With rev-vdW-DF2//r²SCAN+rVV10, we obtain for iPrOH adsorbed on bare β-Si3N4(0001) (coverage 0.67 per nm², reacted: split into C3H7O (on Si) and H (on N), 1 O-H bond opened) (remark: not checked against measurements; the surface is metastable, as it has a lower form; other products may be lower) an E_ads for reactive adsorption from the gas phase (negative if exothermic) of -3.72 eV.
Calculations on dissolved Zn in NbAl3 [I4/mmm] (rich limits set by the pure elements or spontaneous vacancies, ignoring other compounds) with RPBE on r²SCAN geometries (remark: the same calculation in r2SCAN missed its lab check) yield an activation energy for Al-vacancy-mediated diffusion at equilibrium under Nb-rich conditions, referenced to the most stable site of 2.60 eV and a Q (V_Al mechanism, equilibrium, Al-rich, from the most stable site) of 3.16 eV.
With LAK on r²SCAN geometries, we obtain for a Ga atom (bonded to 4 O; 3.88 Å from the defect) at an O vacancy holding two H (charge +2; as one H on metal and a hydroxyl; the missing O was bonded to 3 Ga; nearest metals Ga at 1.9 Å, Ga at 1.9 Å, Ga at 3.1 Å, Ga at 3.8 Å and Ga at 3.9 Å) in a-In-Ga-O (cation ratio In:Ga = 1:5) (remark: such values missed their lab check; a learned potential made the glass) a quadrupole interaction constant C_Q of the ⁷¹Ga nucleus of 22.7 MHz.
Calculations on a Ga atom (bonded to 4 O; 3.12 Å from the defect) at an O vacancy holding one H (charge -1; as H on metal; the missing O was bonded to 2 In and 1 Ga; nearest metals Ga at 1.6 Å, In at 1.9 Å, In at 2.4 Å, In at 3.1 Å and Ga at 3.1 Å) in a-In-Ga-O (cation ratio In:Ga = 2:1) with LAK on r²SCAN geometries (remark: such values missed their lab check; a learned potential made the glass; metals trap two of the electrons, and in HSE06 such forms are almost never as stable as charge +1) yield a quadrupole interaction constant C_Q of the ⁷¹Ga nucleus of -16.9 MHz.
With r²SCAN ΔSCF on r²SCAN+rVV10 geometries, we obtain for a surface Co atom (bonded to H and 9 Co, and to C of the adsorbate; level with the adsorbate-free surface's top heavy atom; one of 2 alike) beside intact adsorbed MgCp2 on clean Co(0001) (θ = 1.19 nm⁻²) (remark: its lab check passed, but had no case like this; partly dissociated, with a bond stretched by over 18%; its calibration, in a metal, may not carry over; at best metastable, as a reacted form is lower; about the mean of a spin-split line) a Co 2p3/2 core-level binding energy relative to EF (calibrated against one experimental peak) of 778.30 eV.
Calculations on MoO2(acac)2 adsorbed on Mo(321) precovered with 5.4 CH3 per nm² (1.67 nm² cell, acac: acetylacetonate) with RPBE//rev-vdW-DF2 (remark: the same calculation in rev-vdW-DF2 missed its lab check on clean surfaces; the layer rearranges into a higher form than its reference, and a lower one may exist; the search may have missed a lower arrangement of the layer) yield a binding energy to the surface (negative if bound) of -0.05 eV.
Calculations on the aqueous cleavage of the Si-N bond of SiCl(OH)2-NHSiH3 (a cluster model of nitride with leftover Cl) by H2PO4⁻ (plus 3 explicit H2O, etchant conc. 1 M, proceeding associatively) with ωB97M-V/SMD//B3LYP-D4 (remark: this method missed its lab check) yield a ΔEel(separated reactants → product complex) of -82.2 kJ/mol.
Calculations on a bilayer of GaSe-type Ga2SSe (Se-Ga-Ga-S from the bottom) on GaSe-type Ga2SSe (S-Ga-Ga-Se from the bottom) with its upper layer shifted 5/12 of the cell's long diagonal from AbbA AccA stacking (sites lettered from the bottom, anions in capitals, AbbA BaaB is at 1/3) with r²SCAN+rVV10 (remark: not checked against measurements) yield an energy relative to AbbA BaaB stacking of 7.29 meV per unit cell and a vertical distance between the nearest atomic planes of adjacent layers of 3.403 Å.
Calculations on Zn on In's site next to interstitial H in bixbyite In2O3 [Ia-3] (on the In site with 6 O neighbours at a mean 2.19 Å, net spin 1 μB at charge +1 and 0 μB at charge 0, in a metastable form at charge 0) with hybrid DFT (HSE06) (remark: such values missed their lab check) yield a 1D effective phonon energy ħΩ, charge +1, +1/0 CCD of 25 meV, an E_rel (q = 0, from the q = +1 geometry) of 1.16 eV, a HR factor, q = 0, starting at the q = +1 geometry of 34, a 1D effective phonon energy ħΩ, charge 0, +1/0 CCD of 30 meV and an emission FWHM at 0 K for electron capture in charge state +1 of 0.49 eV.
With r²SCAN+rVV10, we obtain for the reaction B2H6(g) → BH3* + BH3(g) (dissociative adsorption; one BH3 stays on the Ge atom) at the two atoms of one dimer (bare Ge and bare Sn) on otherwise hydrogen-covered germanium (001)-(2×1) surface (slab model with a 2.56 nm² lateral cell) a ZPE shift of the initial-state adsorption energy (before reaction) of 0.03 eV and a zero-point correction to ΔE_rxn, from the separated reactants to the separated products of -0.21 eV.
Calculations on an interstitial W in PSG, P/Si = 0.125 (charge state +1, averaged over the lowest-energy site in each cell) with DFT (r2SCAN) (remark: this method missed its lab check; the glass is a bond-switching model) yield a distance between W and the closest atom of 1.82 Å.
Calculations on the reaction Rh(EtCp)(cod)* → Rh(cod)* + (EtCp)* on Rh(111) precovered with 10.2 H per nm² (1.57 nm² cell, cod: 1,5-cyclooctadiene) with optB88-vdW//rev-vdW-DF2 (remark: the same calculation in rev-vdW-DF2 missed its lab check on clean surfaces' barriers; the path may rise further; any barrier to entering the layer is left out; only an estimate, as no saddle converged) yield a transition-state level on the energy profile, with the gas-phase reactant as zero of -0.98 eV.
With hybrid DFT (HSE06), we obtain for Mg on Ga's site with added H near the interface of amorphous Al2O3 on β-Ga2O3(-201) (2.2 Å from interface 1 on the β-Ga2O3 side) (remark: one site in one model; its depth differs with its charge; not checked against measurements) a detachment energy of hydrogen as a free atom, with the charge state staying at 0 of 5.08 eV, a binding energy (positive if bound) relative to a free H atom (Fermi level at the VBM of β-Ga2O3) of 5.08 eV, a binding energy (positive if bound) relative to a free H atom (Fermi level at mid-gap of β-Ga2O3) of 3.86 eV and a binding energy (positive if bound) relative to a free H atom (Fermi level at the CBM of β-Ga2O3) of 1.76 eV.
Calculations on an O atom (neighbours Zn at 1.95 Å (which has 4 O), Zn at 1.96 Å (4 O), Zn at 1.96 Å (4 O), In at 2.39 Å (6 O)) in amorphous InGaZnO_x (In/Ga/Zn molar ratio 2/1/3) (quenched structure 3, no defects, broadening of 1 eV, energy axis shifted so the ZnO peak matches experiment) with LAK with a full core hole on r²SCAN geometries (remark: such values missed their lab check; a learned potential made the glass) yield an O K-edge absorption onset at a cross section of 0.25 Mb of 531.64 eV, an intensity-weighted mean energy of the O K-edge absorption (528–548 eV) of 538.44 eV, an oxygen K-edge absorption peak energy (1st of 4 peaks) of 533.4 eV, an energy of the 2nd of 4 peaks in the O K-edge XANES of 534.8 eV, an oxygen K-edge NEXAFS peak position (3rd peak out of 4) of 537.7 eV and a position of the 4th of 4 absorption peaks at the O K edge of 545.9 eV.
With DFT (r2SCAN), we obtain for an O atom (bonded to 2 In and 1 Ga; to 1 In and 2 Ga without the defect; 1.81 Å from the defect) at an O vacancy with one H 3.7 Å away (charge -1; as H on metal; the missing O was bonded to 1 In and 2 Ga; the metals nearest to the vacant site are In at 1.5 Å, In at 2.0 Å, In at 2.4 Å, In at 3.3 Å and Ga at 3.3 Å) in a-In-Ga-O (cation ratio In:Ga = 1:1) (remark: not checked against measurements; a learned potential made the glass; it may ionize in a larger cell; metals trap two of the electrons, and in HSE06 such forms are almost never as stable as charge +1; without the cell's charged background, about 0.2 eV higher per unit of positive charge; with the core hole its sign may differ) an initial-state O 1s core-level binding energy shift relative to the O average in the defect-free film of -0.19 eV and an initial-state oxygen 1s core-electron binding energy minus that of the same atom without the defect of -0.39 eV.
Calculations on a C atom (in C3H10NOSn; bonded to 3 H and N; one of 2 alike) of the adsorbed product of the step O-SnMe(NMe2)2* + H2O → O-SnMe(NMe2)(OH)* + HNMe2 (earlier: SnMe(NMe2)3 binds at O-H and loses NMe2 as HNMe2) on hydroxyl-terminated wurtzite ZnO(0001) with bridging OH at a surface density of 5.6 nm⁻² (θ = 0.92 nm⁻²) with PBEsol ΔSCF on r²SCAN+rVV10 geometries (remark: its lab check passed, but had no case like this; the slab has an unscreened polarization field; the slab's own field lowers the top's lines by roughly 0.2 eV against the substrate's; the product may have lower forms) yield a C 1s binding energy (referenced to the vacuum level of the adsorbate-free surface, calibrated to one measured line) of 288.91 eV.
Calculations on the aqueous cleavage of the Sn-O bond of Sn(CH3)(OH)2-OSn(OH)2CH3 (a cluster model of a tin-oxo resist) by H2SO4 (3 further explicit waters, etchant at 1 mol/L, its parts already together, a path on which the metal first binds the new group) with r²SCAN-D4/SMD//B3LYP-D4 (remark: this method missed its lab check; includes the metal's uptake of water; the metal may hold too few waters; forms with a further bridge, which can be much lower, were left out) yield a Gibbs free energy of the reactant complex relative to the separated reactants at 25 °C of -72.4 kJ/mol and a first transition-state free energy referenced to the reactants at infinite separation (tin–oxygen bond formation, 25 °C) of -56.3 kJ/mol.
With LAK on r²SCAN geometries, we obtain for 4H-SiC:Pb (P63mc, [Pb] = 3.0×10²¹ cm⁻³, 6.25% of C sites) (ordered neutral h-site dopants, 4 Si neighbors, undoped-host lattice (r2SCAN), site sym. 3m, w/o SOC) (remark: not checked against measurements; the structure may be peculiar to so small a cell; another form is close in energy, and other methods may prefer it; the doped cell is a semimetal) a computed mean energy of the fourth-lowest impurity band in the gap (above the valence band edge) of 2.91 eV, a computed bottom of the fourth-lowest impurity band in the gap (above the valence band edge) of 2.53 eV, a computed top of the fourth-lowest impurity band in the gap (above the valence band edge) of 3.50 eV, a filling of the fourth-lowest impurity band in the gap of 19 %, a share on Pb of the fourth-lowest impurity band in the gap of 35 % and a share on Pb's neighbors of the fourth-lowest impurity band in the gap of 24 %.
With DFT (r2SCAN), we obtain for an O atom (neighbours Ga at 1.86 Å (which has 4 O), In at 2.16 Å (5 O), In at 2.46 Å (6 O); 2.06 Å from the defect) at an O vacancy (charge +2; the missing O was bonded to 2 In and 1 Ga; nearest metals Ga at 2.1 Å, In at 2.4 Å, In at 2.4 Å, In at 3.5 Å and Ga at 3.7 Å) in amorphous InGaZnO_x (In/Ga/Zn molar ratio 3/2/1) (remark: such values missed their lab check; a learned potential made the glass) a C_Q(¹⁷O) of 5.80 MHz and an asymmetry ηQ of the quadrupole coupling tensor of 0.34.
With PBEsol on r²SCAN geometries, we obtain for interstitial Zr in amorphous InGaZnO4 (defect charge +4, EF at mid-gap, mean over cells (lowest-energy site in each)) (remark: not checked against measurements; a learned potential made the glass) a heat of solution relative to bulk Zr of -8.56 eV and a dissolution energy with respect to a free Zr atom of -15.35 eV.
With PW6B95-D3(BJ)//ωB97X-D3(BJ), we obtain for the bimolecular gas-phase insertion step SiHCl + SiCl(CH3)3 → CH3SiHClSiCl(CH3)CH3 (remark: the same calculation in ωB97M-V missed its lab check on activation energies) a ΔH‡(298 K) relative to separated reactants on the singlet surface of 50.6 kJ/mol.
With RPBE on rescaled r²SCAN geometries, we obtain for P at an interstitial site in Pt [Fm-3m] (most stable position, P coordination: 6 Pt, P source: P2(g)) (remark: not checked against measurements; run without spin, though r2SCAN would give the crystal moments) a solution energy E_sol excluding zero-point energy of -0.24 eV and an E_sol incl. r2SCAN ZPE of -0.18 eV.
Calculations on an O atom (bonded to 3 In; 3.63 Å from the defect) at an O vacancy with one H 2.1 Å away (charge -1; as H on metal; the missing O was bonded to 3 In and 1 Zn; the metals nearest to the vacant site are In at 1.6 Å, In at 1.8 Å, Zn at 2.4 Å, In at 2.8 Å and In at 3.5 Å) in amorphous InGaZnO_x (In/Ga/Zn molar ratio 10/1/1) with DFT (r2SCAN) (remark: such values missed their lab check; a learned potential made the glass; it may ionize in a larger cell; metals trap two of the electrons, and in HSE06 such forms are almost never as stable as charge +1) yield a C_Q(¹⁷O) of -4.83 MHz and an asymmetry ηQ of the quadrupole coupling tensor of 0.85.
Calculations on C incorporated on the Al sublattice next to Ge incorporated on the Al sublattice in corundum (Al2O3) (charge -1, spin 1/2, about C3 symmetry, nucleus: Al with 6 O at 1.84 to 2.00 Å, 4.4 Å from the atom with the most spin, mean of 3 alike) with DD-PBE0 on HSE06 geometries (remark: this charge is never the stable one; the isotropic part lacks core polarization) yield an isotropic hyperfine parameter a for ²⁷Al of 6.37 MHz and an axial part b of the aluminum-27 hyperfine interaction (A∥ = A_iso + 2b) of 0.57 MHz.